Computed values

A (010)-oriented surface of barium iridium oxide (Ba3IrO6) in C2/m (film thickness 12.0 Å) was studied in HISS (remark: not the ground state; doubtful: it includes the strain energy of another functional's geometry), where its surface energy γ equals 0.76 J/m^2.
A (11-20)-oriented surface of hafnium zirconium niobium nitride (Hf2ZrNbN3) in R3m (film thickness 4.8 Å) was studied in r2SCAN, where its surface energy γ equals 2.30 J/m^2.